When HfGeBr4Cl2 (P1, #1) is calculated with r2SCAN with the gap of HSE06, with independent particles, the film's extinction coefficient k at 193 nm is 1.17 and the film's refractive index n at 193 nm is 2.11.
When CuTiO3 (Ibca, #73) is calculated with r2SCAN+U with the gap of HSE06, with independent particles, the film's extinction coefficient k at 193 nm is 1.17 and the film's refractive index n at 193 nm is 2.12.
When AlVWO6 (P42nm, #102) is calculated with r2SCAN+U with the gap of HSE06, with independent particles, the film's extinction coefficient k at 193 nm is 1.41 and the film's refractive index n at 193 nm is 1.95.
We ran r2SCAN with the gap of HSE06, with independent particles on CsCaInS3 (Cmcm, #63) and found that its film's extinction coefficient k at 193 nm is 1.38 and its film's refractive index n at 193 nm is 2.45.
We ran r2SCAN with the gap of HSE06, with independent particles on Ca2GeSe4 (Pnma, #62) and found that its film's extinction coefficient k at 193 nm is 2.01 and its film's refractive index n at 193 nm is 2.56.
We ran r2SCAN+U with the gap of HSE06, with independent particles on Na4WO5 (P-1, #2) and found that its film's extinction coefficient k at 193 nm is 1.38 and its film's refractive index n at 193 nm is 1.94.
We ran r2SCAN, with independent particles on BaSrPtZn (R3m) and found that its film's extinction coefficient k at 193 nm is 0.94 and its film's refractive index n at 193 nm is 1.04.
We ran r2SCAN, with independent particles on Hf2TiIr3Zn3 (Cmcm, #63) and found that its film's extinction coefficient k at 193 nm is 2.26, its film's refractive index n at 193 nm is 1.65 and its thickness for an optical density of 3 at 193 nm is 48 nm.
We ran r2SCAN with the gap of HSE06, with independent particles on Gd8Sc8W7TeO48 (P1, #1) and found that its film's extinction coefficient k at 193 nm is 1.12 and its film's refractive index n at 193 nm is 2.18.
When Ca3MgTeSeBr4 (R3m, #160) is calculated with r2SCAN with the gap of HSE06, with independent particles, the film's extinction coefficient k at 193 nm is 1.35 and the film's refractive index n at 193 nm is 2.36.
We ran r2SCAN with the gap of HSE06, with independent particles on Ba5Ta4O15 (P-3m1, #164) and found that its film's extinction coefficient k at 193 nm is 0.64 and its film's refractive index n at 193 nm is 2.65.
We ran r2SCAN, with independent particles on BaThIr4Ge4 (P4/mmm, #123) and found that its film's extinction coefficient k at 193 nm is 1.89, its film's refractive index n at 193 nm is 1.99 and its thickness for an optical density of 3 at 193 nm is 56 nm.